ZnMgO₂ in P3m1 ((112̄0) plane strained biaxially by +3%, remaining dimensions unchanged) was studied in MACE-MPA-0 (machine-learned potential), where its lowest ω_opt(Γ) (< 0 if imaginary) equals 122.0 cm^-1.
GaAlN₂ in P4/mmm was studied in PBE+D3, where its bulk modulus K equals 240 GPa.
Within PBE+D3(BJ), wurtzite AlN in P63mc (-4.5% uniaxial strain along [11-20], other dimensions held) is found to have a computed min. direct gap of 4.347 eV. When unstrained AlN (2H, P63mc) is measured, the band gap is 6.2 eV (direct).
InCrF4 in P-43m was studied in CHGNet 0.3.0 (machine-learned potential), where its volume per atom equals 19.0 Å^3/atom.
Within PBEsol, Al₇NiPt₂Ru₄ in P4mm (under 6 GPa) is found to have a volume per atom of 12.9 Å^3/atom.
CoCrMn₂ in Pmm2 was studied in MEAM (force field) (remark: without LO-TO splitting), where its top zone-centre optical mode equals 236 cm^-1.
potassium hexabromoselenate(IV) in Fm3̄m was studied in PBEsol, where its effective mass of electrons equals 0.31 m0.
Within PBE+U, CoRhF5 in C2/c is found to have a magnetization M of 0.43 μB/atom.
SnSi₅C₆ in P3m1 was studied in PET-OMat-S (machine-learned potential), where its elastic tensor component C44 equals 135.5 GPa, its ν (Hill average) equals 0.169, its empirical-model Hv equals 23.52 GPa, its vL (polycrystal) equals 9.865 km s⁻¹, its shear sound speed (polycrystalline) equals 6.227 km s⁻¹ and its Debye temperature ΘD from the average sound velocity equals 906.1 K.
PbZrBa₂O₆ in P4/mmm was studied in PBEsol, where its effective mass of electrons equals 0.29 m0.
Within MACE-MPA-0 (machine-learned potential), PbAl₂BaO₆ in P4/mmm (remark: without LO-TO splitting) is found to have a top zone-centre optical mode of 616 cm^-1.
Within PBEsol, TiZr₂HfSe₈ in I4̄2m is found to have a mass density of 6.273 g cm⁻³, an average nearest-neighbor distance of 2.559 angstrom, a lattice parameter a of 6.447 angstrom, a lattice parameter c of 13.26 angstrom and a first-shell ⟨d⟩ at the Se site of 2.612 angstrom.
Within MACE-MPA-0 (machine-learned potential), AlMn₂Sb₃ in P6̄m2 (under 9 GPa) is found to have a volume per atom of 18.4 Å^3/atom.
Al₂TiAg in P6̄m2 (fixed AgCuAl₂ cell) was studied in r2SCAN, where its electronic DOS in a window of about ±0.2 eV centered on the Fermi energy equals 0.464 states/eV per atom and its mean carrier speed at the Fermi energy equals 4.212 10⁵ m/s.
Within PBE, iron palladium in R3̄m is found to have a lattice parameter a of 2.718 angstrom, a lattice parameter c of 13.05 angstrom, a mass density of 9.684 g cm⁻³ and an average nearest-neighbor distance of 2.682 angstrom.
Nb₄Ni₂FeAs₈ in P4̄m2 was studied in PBE, where its E_form equals -0.30 eV atom⁻¹.
Within MACE-MPA-0 (machine-learned potential), KIn2CP in P4mm (-1.5% biaxial strain in the (110) plane) is found to have a volume per atom of 26.3 Å^3/atom.
Cr₂OSI₂ in Pmm2 was studied in r2SCAN, where its highest spin magnetic moment among all atomic sites equals 3.107 Bohr magnetons.
Within WC, Zn₂MnLa in P4/mmm is found to have an electronic DOS in a window of about ±0.2 eV centered on the Fermi energy of 0.774 states/eV per atom, a mean carrier speed at the Fermi energy of 3.724 10⁵ m/s, a spin polarization near EF of -13.60 % and a highest spin magnetic moment among all atomic sites of 3.425 Bohr magnetons.
GaAl2N3 in P3m1 (+0.75% biaxial strain in the (10-10) plane) was studied in PET-OMat-S (machine-learned potential), where its strain energy per atom equals 1.460 meV atom⁻¹ and its ⟨σ∥⟩ (tension positive) equals 2.865 GPa.
Within r2SCAN, CdMnSeTe in R3m (no spin) is found to have an energy difference ΔE with respect to the ferromagnetically initialised state of 3200 meV per Mn atom.
Within LAK, TiCrCN in P4/mmm (remark: not the ground state) is found to have a magnetization M of 0.69 μB/atom.
hafnium titanate in P4̄m2 (under 6 GPa) was studied in TPSS (remark: doubtful), where its harmonic mean of the directional hole effective masses equals 1.165 m0.
FeTlCs₂F₆ in Fm3̄m (+1.12% [110]/[001] shear strain) was studied in LDA, where its magnetization M equals 0.50 μB/atom.
Within rSCAN, Ru₂Ta in Fd3̄m (remark: doubtful: it includes the strain energy of another functional's geometry) is found to have an E_form of -0.06 eV atom⁻¹.
PdK₂C₂ in P3̄m1 ((101̄0)-plane biaxial strain: -2.25%) was studied in PET-OMAD-S (machine-learned potential), where its volume per atom equals 22.9 Å^3/atom.
Within MACE-MPA-0 (machine-learned potential), InNiAuMn in F4̄3m (+3.38% [110]/[001] shear strain) is found to have a strain energy per atom of 2.558 meV atom⁻¹ and a σ_shear of 1.492 GPa.
Within PET-MAD-S 1.6 (machine-learned potential), TlAlH4 in I4/mcm is found to have a volume per atom of 11.4 Å^3/atom.
Within HSEsol, Ga₂PN in P4̄m2 (under 2 GPa) is found to have a computed electronic band gap of 0.24 eV.
An isolated sheet of Sn₃BaO₄ (fixed PbSn₃O₄ cell) was studied in HSE06 (remark: doubtful), where its ionization energy equals 6.06 eV.
bismuth sulphide in R3̄m was studied in MACE-MPA-0+D3(BJ) (machine-learned potential) (remark: without LO-TO splitting), where its top zone-centre optical mode equals 270 cm^-1.
LaYScAlO6 in R3 (+0.8% biaxial strain in the (10-10) plane) was studied in PBE, where its strain energy per atom equals 1.165 meV atom⁻¹ and its ⟨σ∥⟩ (tension positive) equals 2.164 GPa.